First-principles data

[r²SCAN+rVV10] clean Co(0001) surface, surface Co atom (bonded to 9 Co, and to Ge of the adsorbate; level with the adsorbate-free surface's top heavy atom; one of 2 alike) beside reacted GeCl4 (split into Ge (on Co) and 4 × Cl (on Co)), coverage 1.19 per nm² (remark: other products may be lower): lower end of the Co–Co bond-length range = 2.37 Å, longest Co–Co bond length = 2.54 Å, Co–Ge(ads) bond length = 2.35 Å